First-principles data

Ir atom inserted into amorphous Y₂Si₂O₇, q = +1 e, Fermi level in mid-gap, arithmetic mean over the global-minimum sites of the cells by HSE06 on r2SCAN geometries (remark: not checked against measurements; a learned potential made the glass; the glass settled further in some cells) -> solution energy relative to a free iridium atom -3.42 eV
AuAl₂ (#225), He in an interstitial position (Heᵢ), ground-state configuration, 8 Al and 6 Au around He, gaseous He as reservoir by RPBE on rescaled r2SCAN geometries (remark: not checked against measurements) -> dissolution energy neglecting zero-point vibrations 1.14 eV, solution energy with zero-point vibrational energy (ZPVE) evaluated at the r2SCAN level 1.23 eV
interstitial Co in PSG, P/Si = 0.125, q = +3 e, Fermi level in mid-gap, arithmetic mean over the global-minimum sites of the cells by r²SCAN (remark: not checked against measurements; the glass is a bond-switching model; charge or spin leaves the guest in some cells; an electronic state is unsure) -> solution energy with respect to elemental bulk Co 7.37 eV, solution energy relative to a free cobalt atom 2.74 eV
Ni₂Al₃ (#164), Pt replacing Ni (Pt_{Ni}) by optB86b-vdW on r2SCAN geometries (remark: not checked against measurements) -> defect formation energy of dissolved Pt, chemical potentials fixed by bulk Pt and bulk Ni -0.72 eV